Computed values

crystal	case	theory	remark	net Rh growth per cycle at 400 °C [atoms/nm²]
thermal ALD of rhodium films on Rh(100) from Rh(CH2CHCH2)3, with O2 as the second reactant	doses: 10 Pa for 2 s then 100 Pa for 10 s, with 5 s purges	a mean-field microkinetic model on RPBE//rev-vdW-DF2 (worse than guessing on published processes)	this model missed its lab check; the precursor already loosens a ligand as it lands; the model has no sink for the precursor's carbon, so any that stays limits growth; saturation is unsure, as dense layers rebuild the surface; etching; that may be false, as this functional puts deposition too far uphill; the outcome rests on a by-product's vapour pressure, which is very unsure; etching may be this functional's error	-1.0